Calculated properties

According to r2SCAN on HSE06 geometries, the sulfur-germanium pair (SN–GeAl) in wurtzite AlN (charge -1, spin 1/2, about Cs symmetry, nucleus: N with 4 Al at 1.86 to 1.91 Å, 3.16 Å from the atom with the most spin) (remark: in a test radical the isotropic part was over 25% off the all-electron value) has an isotropic ¹⁴N hyperfine coupling a of 21.2 MHz and an axial ¹⁴N hyperfine coupling b (A∥ = a + 2b) of 1.64 MHz.